Computed values

monoclinic CrPS3Te (#12), ultrathin sheet, 1 layer / r2SCAN+rVV10 / avg. NN distance rNN: 2.173 Å / thickness d from the bottommost to the topmost atom: 3.634 Å / lattice parameter a: 7.584 Å / b: 11.77 Å
CaAu2AgZn2 (P-3m1), (11-20) surface, 8.9 Å film / DFT (r2SCAN) / avg. NN distance rNN: 2.696 Å / slab thickness between the outermost nuclei: 6.660 Å / separation of the closest pair of atoms: 2.564 Å
tetragonal intermetallic YTi2Al4(100) surface (#139), 6.8 Å film / DFT (r2SCAN) / avg. NN distance rNN: 2.697 Å / slab thickness between the outermost nuclei: 5.987 Å / separation of the closest pair of atoms: 2.615 Å
tetragonal intermetallic Ti3In(100) surface (#139), 4.0 Å film / DFT (r2SCAN) / avg. NN distance rNN: 2.748 Å / slab thickness between the outermost nuclei: 2.309 Å / separation of the closest pair of atoms: 2.693 Å
tetragonal intermetallic HfTa4Nb5(110) surface (#123), 9.3 Å film / DFT (r2SCAN) / avg. NN distance rNN: 2.754 Å / slab thickness between the outermost nuclei: 7.049 Å / separation of the closest pair of atoms: 2.707 Å
monoclinic dibarium trisilicate (Ba2Si3O8) (#14), (001)-oriented surface, 13.9 Å film / hybrid DFT (HSE06) / avg. NN distance rNN: 1.750 Å / slab thickness between the outermost nuclei: 12.88 Å / separation of the closest pair of atoms: 1.539 Å
tetragonal intermetallic IrPt8(001) surface (#139), 7.8 Å film / DFT (r2SCAN) / avg. NN distance rNN: 2.708 Å / slab thickness between the outermost nuclei: 5.781 Å / separation of the closest pair of atoms: 2.686 Å
tetragonal intermetallic Co2NiAl3(101) surface (#123), 10.7 Å film / DFT (r2SCAN) / avg. NN distance rNN: 2.407 Å / slab thickness between the outermost nuclei: 9.737 Å / separation of the closest pair of atoms: 2.322 Å
tetragonal intermetallic NiAu2Zn(110) surface (#99), 8.1 Å film / DFT (r2SCAN) / avg. NN distance rNN: 2.504 Å / slab thickness between the outermost nuclei: 6.415 Å / separation of the closest pair of atoms: 2.364 Å
V4NiGa (Cmmm), (010) surface, 6.2 Å film / DFT (r2SCAN) / avg. NN distance rNN: 2.512 Å / slab thickness between the outermost nuclei: 4.222 Å / separation of the closest pair of atoms: 2.510 Å
monoclinic K3Sb2 (potassium antimonide) (#15), (110)-oriented surface, 6.4 Å film / DFT (r2SCAN) / avg. NN distance rNN: 3.203 Å / slab thickness between the outermost nuclei: 4.120 Å / separation of the closest pair of atoms: 2.892 Å
orthorhombic intermetallic Ti7Rh(100) surface (#71), 4.6 Å film / DFT (r2SCAN) / avg. NN distance rNN: 2.640 Å / slab thickness between the outermost nuclei: 3.061 Å / separation of the closest pair of atoms: 2.420 Å